Calculated properties

Task: estimate the DFT-HSE06 result for Br2 O4 Pb2 Sn1 Te1 in Amm2, no. 38 (ε_biax = -1.2% in the (100) plane).
Answer: maximum first-shell bond length around tellurium 1.992 Å and strain perpendicular to the (100) plane 0.480 %

Task: estimate the DFT-HSE06 result for ordered Ge0.6Sn0.4Se0.2Te0.8 in Imm2, no. 44 (ε_biax = +1% in the (001) plane).
Answer: maximum first-shell bond length around tellurium 3.410 Å and strain perpendicular to the (001) plane -0.731 %

Task: estimate the DFT-r2SCAN result for As1 Cu3 Te4 in Pmn2_1, no. 31 (ε_biax = +0.75% in the (001) plane).
Answer: maximum first-shell bond length around tellurium 2.705 Å and strain perpendicular to the (001) plane -0.476 %

Q: What does DFT-HSE06 give for Ac1 La1 Se1 Te3 Tl2 in C2/m, no. 12 (ε_biax = +1% in the (001) plane)?
A: The maximum first-shell bond length around tellurium is 3.501 Å and the strain perpendicular to the (001) plane is -0.914 %.

Q: What does DFT-HSE06 give for Be1 Cd3 S2 Te2 in Pm, no. 6 (ε_biax = -1.5% in the (001) plane)?
A: The maximum first-shell bond length around tellurium is 2.848 Å and the strain perpendicular to the (001) plane is 1.091 %.

Q: What does r2SCAN+D3(BJ) give for Te5 Zr1 in Cmcm, no. 63 (ε_biax = -2% in the (001) plane)?
A: The maximum first-shell bond length around tellurium is 3.596 Å and the strain perpendicular to the (001) plane is 0.973 %.

Task: estimate the DFT-r2SCAN result for Cu2 Sn1 Te3 in Cmc2_1, no. 36 (ε_biax = -1% in the (001) plane).
Answer: maximum first-shell bond length around tellurium 2.878 Å and strain perpendicular to the (001) plane 0.565 %

Task: estimate the DFT-r2SCAN result for Ag5Te2Se in C2/c (-2.4% biaxial strain in the (001) plane).
Answer: maximum first-shell bond length around tellurium 3.141 Å and strain perpendicular to the (001) plane 1.663 %

Task: estimate the DFT-HSE06 result for Cd3GeS3Te in Amm2.
Answer: maximum first-shell bond length around tellurium 2.868 Å

Task: estimate the DFT-r2SCAN result for Ge3SeTe2 in Pmmn (remark: doubtful).
Answer: maximum first-shell bond length around tellurium 3.124 Å

Task: estimate the r2SCAN+D3(BJ) result for Se1 Te1 in C2/m, no. 12 (ε_biax = +1% in the (001) plane).
Answer: maximum first-shell bond length around tellurium 3.011 Å and strain perpendicular to the (001) plane -1.664 %

Q: What does DFT-r2SCAN give for Sn4Ge2Se3Te3 in P2/m (at 4 GPa)?
A: The maximum first-shell bond length around tellurium is 3.103 Å and the relative volume variation is -6.603 %.

Task: estimate the DFT-r2SCAN result for Ag1 Cs4 Li3 Te8 Ti2 in C2, no. 5 (ε_biax = -2% in the (001) plane).
Answer: maximum first-shell bond length around tellurium 2.797 Å and strain perpendicular to the (001) plane 1.774 %

Q: What does DFT-r2SCAN give for Cd1 Mn1 Te2 in Cm, no. 8 (ε_biax = +1% in the (001) plane)?
A: The maximum first-shell bond length around tellurium is 2.845 Å and the strain perpendicular to the (001) plane is -0.938 %.

Q: What does DFT-HSE06 give for As1 Ir1 Te1 in Pca2_1, no. 29 (uniaxial strain ε = -1.5% along [010])?
A: The maximum first-shell bond length around tellurium is 2.636 Å and the mean transverse normal strain is 0.261 %.

Q: What does DFT-HSE06 give for ordered Mg0.5Cd0.5Te in Amm2, no. 38 (uniaxial strain ε = +2% along [010])?
A: The maximum first-shell bond length around tellurium is 2.939 Å and the mean transverse normal strain is -0.562 %.

Q: What does r2SCAN+rVV10 give for Sn1 Te10 Zr1 in Amm2, no. 38 (4 GPa)?
A: The maximum first-shell bond length around tellurium is 3.995 Å and the relative volume variation is -13.09 %.

Q: What does DFT-HSE06 give for Cu2 Hf1 Te3 in C2/m, no. 12 (uniaxial strain ε = -3.6% along [100])?
A: The maximum first-shell bond length around tellurium is 3.043 Å and the mean transverse normal strain is 0.759 %.

Q: What does DFT-HSE06 give for Cs2 Pb1 Te2 in Ibam, no. 72 (ε_biax = +1.2% in the (001) plane)?
A: The maximum first-shell bond length around tellurium is 3.159 Å and the strain perpendicular to the (001) plane is -0.815 %.

Task: estimate the DFT-r2SCAN result for Sb1 Sc4 Te4 in C2/m, no. 12 (uniaxial strain ε = -1% along [001]).
Answer: maximum first-shell bond length around tellurium 2.967 Å and mean transverse normal strain 0.254 %

Q: What does DFT-r2SCAN give for Pb2HgSnTeSe3 in Pm (at 1.5 GPa)?
A: The maximum first-shell bond length around tellurium is 3.360 Å and the relative volume variation is -3.564 %.

Q: What does DFT-r2SCAN give for As1 Ge1 La4 Te2 in P2/m, no. 10 (ε_biax = -0.5% in the (010) plane)?
A: The maximum first-shell bond length around tellurium is 3.306 Å and the strain perpendicular to the (010) plane is 0.357 %.

Task: estimate the r2SCAN+D3(BJ) result for Ta2Te3 in C2/m (-1.5% uniaxial strain along [010]).
Answer: maximum first-shell bond length around tellurium 2.886 Å and mean transverse normal strain 0.397 %

Task: estimate the DFT-PBEsol result for Bi1 Sb1 Se1 Te2 in C2, no. 5 (1 GPa).
Answer: maximum first-shell bond length around tellurium 3.111 Å and relative volume variation -3.535 %